Calculated properties

Mn$_{2}$Ga$_{3}$ intermetallic (space group P4/m) by r2SCAN → C$_{11}$ 161 GPa, C$_{12}$ 40.3 GPa, C$_{13}$ 62.5 GPa, C$_{33}$ 160 GPa, C$_{44}$ 64.9 GPa, C$_{66}$ 57.9 GPa
C$_{10}$H$_{10}$CdCl$_{2}$N$_{2}$ (space group P2$_{1}$/c) by r2SCAN+rVV10 → C$_{11}$ 26.0 GPa, C$_{12}$ 8.9 GPa, C$_{13}$ 9.0 GPa, C$_{22}$ 27.0 GPa, C$_{23}$ 13.0 GPa, C$_{33}$ 31.8 GPa
neodymium cobalt germanide Nd$_{2}$CoGe$_{2}$ (space group C2/m) by r2SCAN → C$_{46}$ 4.9 GPa
C$_{14}$H$_{18}$Cl$_{4}$MoN$_{2}$ (space group C2/m) by r2SCAN+rVV10 → C$_{11}$ 29.0 GPa, C$_{12}$ 12.3 GPa, C$_{13}$ 10.3 GPa, C$_{22}$ 17.8 GPa, C$_{23}$ 5.5 GPa, C$_{33}$ 27.0 GPa
cesium iron sulfide CsFe$_{2}$S$_{3}$ (space group Cmcm) by r2SCAN+rVV10 → C$_{44}$ 10.8 GPa, C$_{55}$ 24.6 GPa, C$_{66}$ 10.4 GPa
Ta6FeAl (space group Pm-3) by r2SCAN → C$_{11}$ 372 GPa, C$_{12}$ 96.6 GPa, C$_{44}$ 74.7 GPa
Y$_{6}$C$_{2}$PTe$_{3}$ (space group C2/m) by r2SCAN → C$_{46}$ 12.8 GPa
Ti$_{2}$Co$_{2}$Rh$_{2}$ZnAl (space group P$\bar{4}$m2) by r2SCAN → C$_{11}$ 313 GPa, C$_{12}$ 90.8 GPa, C$_{13}$ 154 GPa, C$_{33}$ 249 GPa, C$_{44}$ 114 GPa, C$_{66}$ 48.8 GPa
C$_{24}$H$_{34}$CoN$_{2}$O$_{10}$ (space group P$\bar{1}$) by r2SCAN+rVV10 → C$_{24}$ 8.3 GPa, C$_{25}$ 7.5 GPa, C$_{26}$ 7.4 GPa, C$_{34}$ 15.3 GPa, C$_{35}$ 13.7 GPa, C$_{36}$ 9.0 GPa
FeRh$_{6}$Ga$_{5}$ intermetallic (space group Cmmm) by r2SCAN → C$_{11}$ 338 GPa, C$_{12}$ 139 GPa, C$_{13}$ 171 GPa, C$_{22}$ 329 GPa, C$_{23}$ 171 GPa, C$_{33}$ 301 GPa
WRh4Ir2Pt2 (space group C2/m) by r2SCAN → C$_{44}$ 181 GPa, C$_{55}$ 167 GPa, C$_{66}$ 205 GPa, C$_{15}$ 3.2 GPa, C$_{25}$ -0.1 GPa, C$_{35}$ 2.1 GPa
Ba3Pb2(BO3)3Cl (space group C2221) by r2SCAN → C$_{11}$ 90.6 GPa, C$_{12}$ 32.9 GPa, C$_{13}$ 45.9 GPa, C$_{22}$ 72.2 GPa, C$_{23}$ 45.3 GPa, C$_{33}$ 85.7 GPa
SrBi(BF$_{4}$)F$_{6}$ (space group P2$_{1}$/c) by r2SCAN → C$_{46}$ -0.5 GPa
LaPt$_{2}$Sn$_{2}$ intermetallic (space group P2$_{1}$/m) by r2SCAN → C$_{11}$ 161 GPa, C$_{12}$ 79.2 GPa, C$_{13}$ 107 GPa, C$_{22}$ 163 GPa, C$_{23}$ 99.4 GPa, C$_{33}$ 154 GPa
CsReF6 (space group R-3) by r2SCAN → C$_{15}$ -0.5 GPa
BaAs$_{2}$P (space group C2/m) by r2SCAN+rVV10 → C$_{11}$ 73.4 GPa, C$_{12}$ 30.4 GPa, C$_{13}$ 25.3 GPa, C$_{22}$ 77.3 GPa, C$_{23}$ 32.0 GPa, C$_{33}$ 76.2 GPa
Ga$_{2}$TeSe$_{4}$ (space group I4/m) by r2SCAN+rVV10 → C$_{11}$ 57.8 GPa, C$_{12}$ -1.9 GPa, C$_{13}$ 13.7 GPa, C$_{33}$ 93.4 GPa, C$_{44}$ 21.8 GPa, C$_{66}$ 21.0 GPa
AgPSe$_{4}$ (space group P$\bar{1}$) by r2SCAN+rVV10 → C$_{45}$ -9.4 GPa, C$_{46}$ -6.4 GPa, C$_{56}$ 8.3 GPa
CsCoCl$_{3}$·2H$_{2}$O (space group Pcca) by r2SCAN+U → C$_{44}$ 5.2 GPa, C$_{55}$ 9.4 GPa, C$_{66}$ 7.4 GPa
ZnSb$_{4}$(NH$_{3}$)$_{6}$S$_{7}$ (space group P$\bar{1}$) by r2SCAN+rVV10 → C$_{44}$ 6.8 GPa, C$_{55}$ 9.1 GPa, C$_{66}$ 9.7 GPa, C$_{14}$ -0.7 GPa, C$_{15}$ 1.6 GPa, C$_{16}$ -0.8 GPa
cadmium palladium oxide CdPd$_{3}$O$_{4}$ (space group Pm$\bar{3}$n) by r2SCAN → C$_{11}$ 286 GPa, C$_{12}$ 147 GPa, C$_{44}$ 36.0 GPa
sodium strontium osmium oxide NaSr$_{2}$OsO$_{6}$ (space group P2$_{1}$/c) by r2SCAN → C$_{44}$ 55.2 GPa, C$_{55}$ 44.9 GPa, C$_{66}$ 46.8 GPa, C$_{15}$ -2.0 GPa, C$_{25}$ 7.1 GPa, C$_{35}$ -2.6 GPa
cesium manganese telluride Cs$_{2}$Mn$_{3}$Te$_{4}$ (space group Ibam) by r2SCAN+rVV10 → C$_{44}$ 15.8 GPa, C$_{55}$ 15.2 GPa, C$_{66}$ 14.2 GPa
dysprosium vanadium oxide Dy$_{2}$VO$_{5}$ (space group P2$_{1}$/c) by r2SCAN+U → C$_{46}$ 3.1 GPa
Cu5In (space group P-62m) by r2SCAN → C$_{11}$ 177 GPa, C$_{12}$ 126 GPa, C$_{13}$ 95.3 GPa, C$_{33}$ 232 GPa, C$_{44}$ 40.3 GPa
K$_{2}$HfBr$_{2}$Cl$_{4}$ (space group C2/m) by r2SCAN+rVV10 → C$_{46}$ 1.2 GPa
silver copper sulfide AgCuS$_{6}$ (space group C2/m) by r2SCAN+rVV10 → C$_{44}$ 4.0 GPa, C$_{55}$ 12.2 GPa, C$_{66}$ 12.1 GPa, C$_{15}$ -2.9 GPa, C$_{25}$ 2.5 GPa, C$_{35}$ -3.6 GPa
Mg2FeTa2O8 (space group C2/c) by r2SCAN+U → C$_{44}$ 79.9 GPa, C$_{55}$ 54.7 GPa, C$_{66}$ 56.7 GPa, C$_{15}$ -21.4 GPa, C$_{25}$ -7.6 GPa, C$_{35}$ -35.4 GPa
C10H8Ag3ClN2O4S2 (space group C2/c) by r2SCAN+rVV10 → C$_{11}$ 44.9 GPa, C$_{12}$ 17.0 GPa, C$_{13}$ 21.1 GPa, C$_{22}$ 46.7 GPa, C$_{23}$ 12.2 GPa, C$_{33}$ 26.9 GPa
yttrium iridium silicide Y$_{2}$Ir$_{2}$Si (space group C2/c) by r2SCAN → C$_{11}$ 213 GPa, C$_{12}$ 111 GPa, C$_{13}$ 105 GPa, C$_{22}$ 169 GPa, C$_{23}$ 101 GPa, C$_{33}$ 177 GPa
lanthanum magnesium silicide LaMg$_{2}$Si$_{2}$ (space group I4/mmm) by r2SCAN → C$_{11}$ 135 GPa, C$_{12}$ 35.3 GPa, C$_{13}$ 40.1 GPa, C$_{33}$ 122 GPa, C$_{44}$ 43.6 GPa, C$_{66}$ 56.2 GPa
yttrium nickel phosphide Y$_{3}$Ni$_{4}$P$_{4}$ (space group Immm) by r2SCAN → C$_{11}$ 289 GPa, C$_{12}$ 71.7 GPa, C$_{13}$ 93.7 GPa, C$_{22}$ 232 GPa, C$_{23}$ 84.9 GPa, C$_{33}$ 267 GPa